Q: What does r²SCAN shifted to the HSE06 gap give for In3O2F5 (Pnma)?
A: The refractive index extrapolated to infinite wavelength is 1.75, the electronic part of the relative permittivity (ε_el) is 3.08, the n(589 nm) is 1.78, the long-wavelength birefringence is 0.034, the Δn at 589 nm is 0.045 and the ν_d is 32.

Q: What does r²SCAN shifted to the HSE06 gap give for Mg2ScCr3S8 (R-3m, rhombohedral)?
A: The refractive index extrapolated to infinite wavelength is 2.52, the electronic part of the relative permittivity (ε_el) is 6.33, the n(589 nm) is 2.71, the long-wavelength birefringence is 0.034, the Δn at 589 nm is 0.039 and the ν_d is 9.0.

Task: estimate the r²SCAN shifted to the HSE06 gap result for NaAgBi2S4 (I-4m2, tetragonal).
Answer: refractive index extrapolated to infinite wavelength 3.96, electronic part of the relative permittivity (ε_el) 15.7, n(589 nm) 4.18, long-wavelength birefringence 0.933, Δn at 589 nm 0.714 and photon energy hν at the 1 per micron onset of direct absorption 0.96 eV

Q: What does r²SCAN+U shifted to the HSE06 gap give for CdCr2(P2O7)2 (P-1)?
A: The refractive index extrapolated to infinite wavelength is 1.74, the electronic part of the relative permittivity (ε_el) is 3.02, the n(589 nm) is 1.76, the long-wavelength birefringence is 0.029, the Δn at 589 nm is 0.031 and the ν_d is 49.